Calculated properties

formula & symmetry & case & theory & remark & result \\
\hline
BaSrFe4Se6 & Amm2 & spins ferromagnetic & PBE & - & DOS near E$_F$ (about ±0.4 eV) 0.624 states/eV per atom; spin polarisation near the Fermi level 5.70 %; maximum site-projected spin moment 2.928 μ_B \\
Ta2Pt3SSe9 & P3m1 & - & PBE+D3(BJ) & - & DOS near E$_F$ (about ±0.4 eV) 0.378 states/eV per atom \\
As$_8$Te$_9$ & R$\bar{3}$m, no. 166 & ε$_{biax}$ = -1.5% in the (0001) plane & PBE+D4 & - & DOS near E$_F$ (about ±0.4 eV) 0.187 states/eV per atom \\
ordered Hf$_{0.5}$Ti$_{0.5}$TaSi$_4$ & Pm, no. 6 & -3.6% (001) biaxial strain, out-of-plane dimension fixed & revPBE & - & DOS near E$_F$ (about ±0.4 eV) 0.376 states/eV per atom \\
ordered SnS$_{0.25}$Te$_{1.75}$ & P3m1, no. 156 & - & SCAN & - & DOS near E$_F$ (about ±0.4 eV) 0.535 states/eV per atom \\
TiMoSe$_4$ & P$\bar{3}$m1, no. 164 & - & PBE+D3(BJ) & - & DOS near E$_F$ (about ±0.4 eV) 0.276 states/eV per atom \\
FeSeO$_4$ & Cmcm, no. 63 & - & r2SCAN & not the ground state & DOS near E$_F$ (about ±0.4 eV) 0.209 states/eV per atom; spin polarisation near the Fermi level 57.49 %; maximum site-projected spin moment 3.259 μ_B \\
ordered Sn$_{1.5}$Ge$_{0.5}$C & P6$_3$mc, no. 186 & ε$_{biax}$ = -1.5% in the (11$\bar{2}$0) plane & PBEsol & - & DOS near E$_F$ (about ±0.4 eV) 0.183 states/eV per atom; direction-averaged in-plane stress σ$_{ip}$ (positive for tension) -2.845 GPa \\
YBiTe$_2$ & P3m1, no. 156 & under +1.8% shear between [1$\bar{1}$00] and [0001] & LDA & doubtful & DOS near E$_F$ (about ±0.4 eV) 0.491 states/eV per atom \\
Au$_5$Pd$_3$Sn$_8$ & P$\bar{3}$m1, no. 164 & ε$_{biax}$ = -1.5% in the (0001) plane & WC & - & DOS near E$_F$ (about ±0.4 eV) 0.356 states/eV per atom \\
HfZr$_5$N$_6$ & P2/m, no. 10 & ε$_{biax}$ = +2.4% in the (001) plane & PBE & - & DOS near E$_F$ (about ±0.4 eV) 0.325 states/eV per atom \\
Tl$_2$Ba$_2$CuO$_6$ & I4/mmm, no. 139 & - & PBE & - & DOS near E$_F$ (about ±0.4 eV) 0.125 states/eV per atom \\
Co$_2$RuO$_4$ & Imma, no. 74 & ε_[010] = +2%, uniaxial & r2SCAN & - & DOS near E$_F$ (about ±0.4 eV) 0.273 states/eV per atom; spin polarisation near the Fermi level 41.40 %; maximum site-projected spin moment 2.346 μ_B \\
MnIr$_6$Ni$_5$ & P4/mmm, no. 123 & - & vdW-DF-cx & - & DOS near E$_F$ (about ±0.4 eV) 1.411 states/eV per atom; spin polarisation near the Fermi level 0.58 %; maximum site-projected spin moment 0.833 μ_B \\
MgCr$_6$Al$_2$GaAs$_3$ & P$\bar{6}$m2, no. 187 & ε$_{biax}$ = -1% in the (0001) plane & LDA & - & DOS near E$_F$ (about ±0.4 eV) 0.716 states/eV per atom \\
W2Mo2GeSi7 & P4mm & -1.2% biaxial strain in the (001) plane & PBEsol & - & DOS near E$_F$ (about ±0.4 eV) 0.133 states/eV per atom \\